Computed values

CdAl2O4 (cadmium aluminate) (space group Fd-3m), at the lattice parameters of ZnAl2O4 by PBE -> K0 269 GPa